Simulation summary

We ran LDA on a Se atom occupying a Nb lattice site (SeNb) in rhombohedral perovskite potassium niobium oxide (on 1 of 9 sublattice sites) (remark: doubtful: it includes the strain energy of another functional's geometry) and found that its substitution energy E_sub is 9.1 eV.

When a P atom occupying a N lattice site (PN) (site 2 of 5) in In3Ga3N5As (P3m1) (on 1 of 20 sublattice sites) is calculated with HSE06, the substitution energy E_sub is 0.9 eV.

We ran PBEsol on Au substituting for Zn (site 3 of 3) in Sr4PdZn3 (Pmm2) (1 in 12) and found that its substitution energy E_sub is -1.2 eV.

We ran WC on a vanadium atom occupying a Nb lattice site in Cs5Nb2S4Cl9 (Immm) (on 1 of 4 sublattice sites) (remark: doubtful: it includes the strain energy of another functional's geometry) and found that its substitution energy E_sub is 1.3 eV.

We ran SevenNet-l3i5 (machine-learned potential) on a Sr atom occupying a Ca lattice site (SrCa) (site 3 of 3) in Ca3Gd4O9 (R3) (on 1 of 6 sublattice sites) and found that its substitution energy E_sub is 0.2 eV.

When a Si atom occupying a Ge lattice site (SiGe) (next to 1 Ni, 3 Ru and 5 Ti) in Ti2RuNiGe2 (Pmn21) (on 1 of 8 sublattice sites) is calculated with vdW-DF2 (remark: doubtful: it includes the strain energy of another functional's geometry), the substitution energy E_sub is -0.8 eV.

We ran PBEsol on a Co atom occupying a Pt lattice site (CoPt) in PtNi3GeSi3 (R3) (on 1 of 4 sublattice sites) and found that its substitution energy E_sub is -0.7 eV.

We ran PET-OMat-S (machine-learned potential) on an Y atom occupying a Mg lattice site (YMg) in akimotoite (magnesium metasilicate) (on 1 of 8 sublattice sites) and found that its substitution energy E_sub is 1.2 eV.